Computed values

Within r2SCAN on HSE06 geometries, a complex of a H interstitial and O-site N (H_i–N_O) in alpha-quartz SiO2 (charge +1, spin 1/2, about C1 symmetry, nucleus: O with 2 Si at 1.61 to 1.62 Å, 3.26 Å from the atom with the most spin) is found to have a ¹⁷O nuclear quadrupole coupling e²Qq/h of -4.97 MHz and a spin-up minus spin-down electron count in the atom's Voronoi cell of 0.007 electrons.